Calculated properties

Task: estimate the HSE06 momentum matrix elements and transition energies result for Ba–O in GaN.
Answer: radiative electron capture coefficient 1.74 10⁻¹³ cm³/s

Task: estimate the HSE06 momentum matrix elements and transition energies result for phosphorus in AlN.
Answer: radiative electron capture coefficient 4.77 10⁻¹³ cm³/s